First-principles data

Compound & Space group & Case & Method & Remark & Result \\
\hline
H$_{3}$LiMg & R3c, No. 161 & +0.75% shear strain between [11-20] and [1-100] & r²SCAN & - & computed min. direct gap 4.972 eV \\
B$_{2}$O$_{6}$PbSi & R$\bar{3}$, No. 148 & on the lattice of PbB2GeO6 & GGA-PBEsol & - & lowest optical phonon frequency at Γ (imaginary shown as negative) 70.12 cm-1; mean electronic dielectric constant ε$_{∞}$ 3.960; directionally averaged long-wavelength refractive index 1.990; optical birefringence (extraordinary minus ordinary) -0.055 \\
Mo$_{3}$S$_{2}$Se$_{2}$Te$_{2}$ & P3m1, No. 156 & - & r²SCAN & doubtful: it includes the strain energy of another functional's geometry & enthalpy of formation -0.4 eV atom⁻¹ \\
Al$_{4}$As$_{3}$P & Pm, No. 6 & - & GGA-PBEsol & - & longitudinal sound velocity v$_{l}$ (polycrystalline) 6.153 km/s; transverse acoustic velocity v$_{T}$ in polycrystalline form 3.410 km/s; Θ$_{D}$ (elastic) 402.0 K \\
InMgZn & P$\bar{6}$2m, No. 189 & on the lattice of MgZnAl & DFT-LDA & - & N(E) within ~0.2 eV of E$_{F}$ 0.328 states/eV per atom \\
VSb2 & I4/mcm & -3% biaxial strain in the (110) plane, other dimensions held & HSE & - & N(E) within ~0.2 eV of E$_{F}$ 0.417 states/eV per atom; energy relative to the unstrained structure 35.24 meV atom⁻¹; avg. in-plane stress (+ = tension) -10.44 GPa \\
Ga2Al5N7 & R3m & - & GGA-PBEsol & - & transverse acoustic velocity v$_{T}$ in polycrystalline form 5.275 km/s; Θ$_{D}$ (elastic) 790.8 K \\
OSc$_{2}$ & I4$_{1}$/amd, No. 141 & - & GGA-PBEsol & - & electron-phonon resistivity at 300 K 55 μΩ cm \\